double C substitution at adjacent upper and lower S sites of an isolated 2H-MoS$_{2}$ monolayer by r2SCAN+rVV10 (remark: not checked against measurements) => binding energy E$_{b}$ for neutral defects (positive means attraction) 0.52 eV